PET-OMat-S+D3(BJ) (machine-learned potential) gives a substitutional Hf impurity at the Ti site (site 2 of 2) in TiSiC2 (R3m) (1/8 substitution) a ΔE_sub of 0.02 eV.
HSE06 gives a substitutional Ge impurity at the In site (next to 3 Ag, 12 Cu and 1 In) in In3Cu8Ag (P3m1) (1/9 substitution) (remark: doubtful: it includes the strain energy of another functional's geometry) a ΔE_sub of 0.81 eV.
r²SCAN+SOC gives a substitutional Sb impurity at the Si site (site 4 of 4) in NiPdHf2Si4 (Pm) (1/16 substitution) (remark: doubtful: it includes the strain energy of another functional's geometry) a ΔE_sub of 0.49 eV.
r2SCAN predicts that a substitutional Zn impurity at the Al site in AlPt5Mg4 (P4/mmm) (1/4 substitution) has a ΔE_sub of 0.93 eV.
PBEsol predicts that a substitutional S impurity at the Se site (next to 3 Cd and 3 Pb) in CdPb4Se2Te3 (Cm) (1/6 substitution) has a ΔE_sub of 0.06 eV.
HSE06 gives a substitutional Mg impurity at the Zn site in ZnZr4N3 (P6_3/mmc) (1/6 substitution) a ΔE_sub of 0.49 eV.
r2SCAN predicts that a substitutional In impurity at the Ge site in Co6VGe (P4/mmm) (1/4 substitution) (remark: doubtful) has a ΔE_sub of 0.83 eV.
SOGGA gives P substituting for N in La2PtN2 (I4/mmm) (1 in 10) a ΔE_sub of 1.18 eV.
r2SCAN predicts that a substitutional Li impurity at the Na site in Pb2AlNaO6 (R3) (1/4 substitution) has a ΔE_sub of -0.53 eV.
HSE06 predicts that a substitutional Fe impurity at the Mo site (next to 1 S, 2 Se and 3 Te) in Mo3S2SeTe3 (Cm) (1/15 substitution) (remark: doubtful: it includes the strain energy of another functional's geometry) has a ΔE_sub of 2.59 eV.
r²SCAN+D3(BJ) gives In substituting for Al in LaAg3Al2 (P6/mmm) (1 in 12) a ΔE_sub of 0.18 eV.
r2SCAN predicts that Sb substituting for Cu in CuCNS (P63mc) (1 in 8) has a ΔE_sub of 2.89 eV.